Simulation summary

Formula	Case	Theory	Remark	Segregation energy from a substitutional site in bulk WSi2 (negative if bound) (most stable site) [eV]
Al_W at the (114)[1-10] symmetric tilt grain boundary in C11b WSi₂	1 solute atom per 0.82 nm²	DFT (PBEsol)	not checked against measurements	-1.87